Formula & Space group & Method & Heat of formation [eV/atom] \\
\hline
Lu3AlO6 & R-3 & DFT (r2SCAN) & -3.71 \\
ScGa$_3$O$_6$ & R3, #146 & AM05 & -2.26 \\